Computed values

r2SCAN run on trigonal In3Cu4Ni4Pd in P3m1, trigonal, under 3 GPa finished: electronic DOS in a window of about ±0.4 eV centered on the Fermi energy = 0.500 states/eV per atom
PBEsol run on FeInO4 in P21/c finished: formation enthalpy = -1.24 eV atom⁻¹